r²SCAN+rVV10 predicts that the band of the antisymmetric deformation of SiH3 bonded to C (mixed with the umbrella of SiH3 bonded to C; 2 modes per cell) at the reacting site after the step SiH4(g) → SiH3* + H* (at the two atoms of one dimer (bare Si and bare C)) on pristine Si(001)(2×1) (2.4 nm² cell) (remark: not checked against measurements; this method's intensities are noisy on Si and Ge, and weak ones by twofold or more; the structure has an imaginary mode, so may not be a minimum; the product may have lower forms) has an absolute IR intensity A per cell (E-field perpendicular to the surface) of 38 km/mol. GGA-PBEsol gives the band of the O-H stretch of weakly hydrogen-bonded OH bonded to Si (one mode per cell) at the reacting site after the step O-H* + SiHCl3 → O-SiHCl2* + HCl on amorphous SiO2 with 4.1 OH per nm² (1.5 nm² cell) (remark: not checked against measurements; one small patch, and a learned potential made the glass; the product may have lower forms) an absolute IR intensity A per cell (E-field perpendicular to the surface) of 41 km/mol.